Calculated properties

Within harmonic transition-state theory on optB88-vdW//rev-vdW-DF2, the conversion of adsorbed H2O2 to adsorbed OOH plus adsorbed hydrogen on Rh(111) covered beforehand by 1.3 hfac per nm² (1.57 nm² cell, hfac: hexafluoroacetylacetonate) (remark: the same calculation in rev-vdW-DF2 missed its lab check on clean surfaces' barriers; any barrier to entering the layer is left out; only an estimate, as no saddle converged; may be too fast, as any rise to the separated fragments isn't counted; a reactant or product has no intact minimum) is found to have a base-10 logarithm of the reaction probability per incident gas molecule at 300 °C, if not blocked by the layer of -2.1.